First-principles data

## reaction Ni(Me-amd)2* → Ni(CH3NC(CH3)NCH2)(Me-amd)* + H* on Ni/Si-terminated NiSi(111) precovered with 2.6 H per nm², 1.54 nm² cell, Me-amd: N,N'-dimethylacetamidinate
harmonic transition-state theory on RPBE//rev-vdW-DF2 results
remark: may be too fast, as any rise to the separated fragments isn't counted
log10 of the forward rate constant in s⁻¹ at 200 °C: 2.5
log10 of the forward rate constant in s⁻¹ at 300 °C: 4.3
log10 of the forward rate constant in s⁻¹ at 400 °C: 5.6
log₁₀ of the reaction probability per gas-surface collision at 300 °C, without blocking by the layer: -2.3